Simulation summary

| Crystal | Space group | Case | Functional | Remark | Calculated band gap [eV] | observed |
|---|---|---|---|---|---|---|
| trigonal MoBr₆ | P-31m, trigonal | - | HISS | - | 0.98 | - |
| monoclinic NaTe | C2/m, monoclinic | - | PBEsol+D3 | doubtful: the gap is so narrow that the bands may be crossed or inverted | 0.05 | - |
| trigonal Sr₃Ti₂SnO₉ | P-3m1, trigonal | -2.4% [11-20] uniaxial strain | DD-RSH-CAM | - | 5.49 | - |
| Mg2SiO4 | Cmc21 | at 5 GPa | PBE0 | - | 7.83 | Mg2SiO4 (forsterite, Pnma) at ambient pressure: band gap 8.8 eV |